Computed values

Compound; Symmetry; Case; Functional; Result
L12 Pt3Zn; -; uniaxial strain ∥ [001]: +1%; DFT-PBE; "density of electronic states g(E) within roughly 0.2 eV on either side of the Fermi level 0.900 states/eV per atom; strain energy Es 0.578 meV per atom; stress along the uniaxial loading direction (positive for tension) 1.270 GPa"
WMoRuCo; Pmmm; -; DFT-PBE; "density of electronic states g(E) within roughly 0.2 eV on either side of the Fermi level 0.823 states/eV per atom; avg. Fermi velocity vF 5.196 10⁵ m/s"
SnPtTe4; #164; -; WC; density of electronic states g(E) within roughly 0.2 eV on either side of the Fermi level 0.463 states/eV per atom
ScVH2; Pmmm; on the lattice of ScNbH2; DFT-r2SCAN; density of electronic states g(E) within roughly 0.2 eV on either side of the Fermi level 0.490 states/eV per atom
MnNbAs2; P-3m1; +1% biaxial strain in the (0001) plane; DFT (LDA); "density of electronic states g(E) within roughly 0.2 eV on either side of the Fermi level 0.673 states/eV per atom; avg. Fermi velocity vF 2.910 10⁵ m/s; spin polarization near the Fermi level -21.18 %; maximum spin magnetic moment on a single atom 2.108 μB"
rutile VO2; #136; -; DFT-PBE; "density of electronic states g(E) within roughly 0.2 eV on either side of the Fermi level 0.511 states/eV per atom; spin polarization near the Fermi level 96.35 %; polycrystalline shear modulus in the Voigt-Reuss-Hill approximation 117.4 GPa; polycrystalline Young's modulus (Hill) 300.1 GPa; maximum spin magnetic moment on a single atom 0.833 μB; energy relative to the I4/mmm phase 19.94 meV per atom"
Mn5FeSn2; Amm2; +2.4% biaxial strain in the (010) plane, other dimensions held; DFT-PBE; "density of electronic states g(E) within roughly 0.2 eV on either side of the Fermi level 0.923 states/eV per atom; spin polarization near the Fermi level 8.76 %; maximum spin magnetic moment on a single atom 1.952 μB; strain energy Es 16.17 meV per atom; mean biaxial stress (tension positive) 7.364 GPa"
InSn5; F222; +1% biaxial strain in the (001) plane; DFT-PBE; "density of electronic states g(E) within roughly 0.2 eV on either side of the Fermi level 0.515 states/eV per atom; strain energy Es 1.320 meV per atom; mean biaxial stress (tension positive) 0.718 GPa"